First-principles data

## rhombohedral K3RbMgP2 (No. 160)
r²SCAN results
computed band gap: 0.85 eV

## triclinic CaTiSiGeO7 (No. 1)
r²SCAN results
computed band gap: 3.59 eV

## tetragonal Ca5PdAg4 (No. 123), +0.5% [100] uniaxial strain
GGA-PBEsol results
computed band gap: 0.00 eV

## trigonal CsZnCoH6 (No. 149)
GGA-PBEsol results
computed band gap: 1.61 eV